Computed values

crystal; symmetry; theory; remark; result
In2AlPSb2; Pm; r2SCAN; doubtful: the gap is so narrow that the bands may be inverted; average electron effective mass 0.05 mₑ
MgAgPdZn; Pmmm; HSEsol+SOC; doubtful: it relaxed to a cell whose proportions differ from the given one's by over 8%; "electronic DOS in a window of about ±0.4 eV centered on the Fermi energy 0.282 states/eV per atom; ΔE_mix vs. P4/mmm MgAg2Zn and P4/mmm MgPd2Zn 24.63 meV/atom"